α-cristobalite SiO2(101) surface with 2.4 OSi(CH3)3 and 2.4 OH groups per nm², surface C atom (bonded to 3 H, and to C of the adsorbate; 1.1 Å below the adsorbate-free surface's top heavy atom) beside reacted acetylacetone (enol) (turned into C6H11O2 (with CH3 from the slab, on Si)), θ = 0.61 nm⁻² by PBEsol ΔSCF on r2SCAN+rVV10 geometries (remark: its lab check passed, but had no case like this; one of several forms of this termination; other products may be lower) -> C 1s core ionization energy (relative to the vacuum level of the surface with no adsorbate, calibrated using one experimental peak) 289.11 eV
LiNbO3-type LiTaO3, Mo-on-Li substitution (MoLi), each chemical potential set to the energy per atom of the pure element by HSE06 (remark: a hybrid suits this metal reservoir poorly; not checked against measurements) -> midgap formation energy 0.76 eV, energetically most favorable charge state, Fermi level halfway between VBM and CBM 3 e, E_f(q = +4, EF = E_VBM) -10.20 eV, E_f(q = +3, EF = E_VBM) -7.47 eV, E_f(q = +2, EF = E_VBM) -4.38 eV, E_f(q = +1, EF = E_VBM) -0.05 eV
amorphous In-Ga-Zn-O (In:Ga:Zn = 5:1:6), In atom (bonded to 5 O; 2.16 Å from the defect) at an O vacancy holding one H (charge -1; as H on metal; the missing O was bonded to 3 In; nearest metals In at 1.9 Å, In at 2.2 Å, In at 2.4 Å, In at 2.5 Å and Ga at 3.6 Å) by HSE06 on r2SCAN geometries (remark: such values missed their lab check, which had only other elements; a learned potential made the glass; it may ionize in a larger cell; metals trap two of the electrons, and in HSE06 such forms are almost never as stable as charge +1; includes a lasting rearrangement of the glass) -> ¹¹⁵In quadrupolar coupling constant C_Q -215 MHz
clean TiN(100), MoCl5 adsorbed on a full inhibitor layer of acetylacetone (enol) (bound by Hacac → C5H7O2* + ½ H2; 3.4 per nm²), less one molecule per cell,, 1.78 nm² surface unit cell, gas-phase pressure of 10 Pa by transition-state theory on r2SCAN+rVV10 (remark: not checked against measurements; with estimated vibrations) -> base-10 logarithm of the equilibrium fractional coverage of the intact adsorbate at 400 °C, without reactions 0.0
non-crystalline InGaZnO4, O atom (neighbours Ga at 1.95 Å (which has 5 O), Zn at 2.06 Å (4 O), In at 2.12 Å (5 O), In at 2.29 Å (5 O); 1.58 Å from the defect) at an O vacancy (charge +2; the missing O was bonded to 1 In, 1 Ga and 2 Zn; nearest metals Ga at 2.0 Å, Zn at 2.1 Å, Zn at 2.2 Å, In at 2.4 Å and Ga at 3.5 Å), 1 eV smearing, energy calibration from the experimental ZnO peak position by LAK with a full core hole on r2SCAN geometries (remark: not checked against measurements; a learned potential made the glass) -> cross section at the 1st of 5 maxima in the O K-edge NEXAFS spectrum 1.21 Mb, maximum cross-section σ_max of O K-edge absorption peak 2 of 5 0.78 Mb, O K-edge NEXAFS cross section at the 3rd of 5 maxima 0.63 Mb, O K-edge NEXAFS peak height (absolute cross section, 4th of 5 peaks) 0.63 Mb, O K-edge NEXAFS peak height (absolute cross section, 5th of 5 peaks) 0.42 Mb
WO2Cl* → WO2* + Cl* on W(110) by harmonic transition-state theory on rev-vdW-DF2 (remark: this method missed its lab check on barriers) -> log10 kf(200 °C) in s⁻¹ 8.1, log10 kf(300 °C) in s⁻¹ 8.8, log10 kf(400 °C) in s⁻¹ 9.3, log10 of the reverse rate constant in s⁻¹ at 300 °C, per site at unit coverages 4.7
Mo(PF2)(PF3)(ads) → Mo(PF2)(ads) + PF3(ads) on Mo(110) by RPBE//rev-vdW-DF2 (remark: this method puts whole depositions too far uphill) -> reaction energy for separately adsorbed reactants and products 0.28 eV
beta-Si3N4 (space group P6_3/m, No. 176), Si interstitial (Si_i), N↑ − N↓ equivalent to 1 μB at q = +1 and 0 μB at q = 0 by HSE06 (remark: the spin is unsure; such barriers missed their lab check, and real ones can be far lower) -> height of the crossing point above the initial-state minimum in the configuration coordinate diagram, electron capture at q = +1 1.89 eV, Marcus activation energy for electron capture by the defect in charge state +1 0.38 eV, nonradiative hole capture barrier in the Marcus approximation, charge state 0 before capture 1.77 eV
hydroxylated monoclinic HfO2(001), with 7.6 bridging OH per nm², after replacing 5.7 OH per nm² by Cl, removal of one surface atom as HfCl4(g), periodic surface cell, 1.05 nm² in area by RPBE//r2SCAN+rVV10 (remark: not checked against measurements; an upper bound) -> removal energy at the easiest site found, with any ligands taken from the surface 0.76 eV
gaseous Fe(OH)(Me-amd)⁺, sextet, cation of: (N,N'-dimethylacetamidinato)(hydroxo)iron by B2GP-PLYP-D3(BJ)//ωB97X-D3(BJ) (remark: the quartet is spin-contaminated, so the true gap may differ much) -> electronic spin-state splitting E_quartet − E_sextet 0.50 eV
bare Cu(111) following hydrogen adsorption, 6.1 × 10¹⁴ cm⁻² H added, periodic surface cell, 0.66 nm² in area by r2SCAN+rVV10 -> mean QTAIM (Bader) atomic charge in the starting surface, surface Cu subsequently bonded to 1 added H -0.03 e, post-modification mean Bader charge of surface Cu bound to 1 added H 0.08 e, pre-modification average Cu–Cu back-bond distance (bonds that remain unbroken) at surface Cu sites that bind 1 added H 2.513 Å, mean bond distance from surface Cu carrying 1 added H to its back-bonded Cu neighbours, intact bonds, after modification 2.519 Å
c-BN, missing B atom (VB), charge -2, spin 1/2, about C3v symmetry, nucleus: B with 4 N at 1.47 to 1.60 Å, 3.06 Å from the atom with the most spin, mean of 6 alike by HSE06 -> nuclear quadrupole coupling constant of ¹¹B -1.38 MHz, asymmetry of the EFG tensor 0.08, Voronoi spin population of the atom -0.002 electrons, atomic p spin population ρp (PAW sphere) -0.001 electrons